First-principles data

| Formula | Symmetry | Case | Functional | Remark | E<sub>form</sub> [eV] |
|---|---|---|---|---|---|
| S<sub>2</sub>Se<sub>2</sub>SnTi | No. 156 | neutral S-site vacancy (site 3 of 4), 48-atom host supercell, chemical potentials taken from the elemental phases | PET-OMAD-S+D3(BJ) (machine-learned potential) | - | 2.24 |
| Al<sub>3</sub>Ca<sub>3</sub>O<sub>14</sub>Si<sub>2</sub>Ta | No. 150 | neutral O-site vacancy (next to 1 Al and 1 Si), 46-atom host supercell, chemical potentials taken from the elemental phases | SevenNet-0 (machine-learned potential) | - | 6.17 |
| LiMnSb | No. 129 | neutral Li-on-Mn antisite, 24-atom host supercell, chemical potentials taken from the elemental phases | HSE06 | doubtful: it includes the strain energy of another functional's geometry | 0.24 |
| Cd<sub>2</sub>Pb<sub>6</sub>SeTe<sub>7</sub> | No. 6 | neutral Pb-on-Cd antisite (next to 6 Te), 32-atom host supercell, chemical potentials taken from the elemental phases | PBEsol | - | -0.16 |
| AuNiSb | No. 216 | neutral interstitial B, 24-atom host supercell, chemical potentials taken from the elemental phases | PBEsol | - | 1.96 |
| C<sub>3</sub>GeSi<sub>3</sub>Sn | No. 5 | neutral Sn-on-Si antisite (next to 2 C), 32-atom host supercell, chemical potentials taken from the elemental phases | r2SCAN+SOC | - | 2.24 |
| Ag<sub>4</sub>Al<sub>3</sub> | No. 146 | neutral Ag-on-Al antisite, in the silver-rich limit, using a cell of 28 atoms | r²SCAN | - | -0.34 |
| AsN<sub>2</sub>SZr<sub>4</sub> | No. 187 | neutral S self-interstitial, 32-atom host supercell, chemical potentials taken from the elemental phases | HSE06 | doubtful: it includes the strain energy of another functional's geometry | 3.76 |
| CdSeTeZn | No. 24 | neutral Te self-interstitial, 32-atom host supercell, chemical potentials taken from the elemental phases | LDA | doubtful: it includes the strain energy of another functional's geometry | 1.28 |
| Ti2AlC | R-3m | neutral C vacancy, 28-atom cell, from the pure elements | PBEsol | - | 3.15 |
| Ta2NbWC2 | P3m1 | neutral W interstitial, 24-atom cell, from the pure elements | PET-OMat-S (machine-learned potential) | - | 8.33 |
| BaGaGeH | No. 156 | neutral Ge self-interstitial, 36-atom host supercell, chemical potentials taken from the elemental phases | r2SCAN+rVV10+SOC | doubtful: it includes the strain energy of another functional's geometry | 3.82 |
| AuCaPd<sub>3</sub> | No. 74 | neutral Pd-site vacancy (next to 2 Au, 1 Ca and 6 Pd), 30-atom host supercell, chemical potentials taken from the elemental phases | MACE-MPA-0 (machine-learned potential) | - | 0.89 |
| HfO<sub>6</sub>PtSr<sub>2</sub> | No. 12 | neutral Sr-site vacancy, 30-atom host supercell, chemical potentials taken from the elemental phases | r2SCAN+D3(BJ) | - | 8.52 |
| ZrNb2MoS8 | Imm2 | neutral H interstitial, 24-atom cell, from the pure elements | r2SCAN+D3(BJ) | doubtful: it includes the strain energy of another functional's geometry | -0.66 |
| Rh<sub>2</sub>SnY | No. 123 | neutral Rh-on-Y antisite, 32-atom host supercell, chemical potentials taken from the elemental phases | PBEsol | - | 2.66 |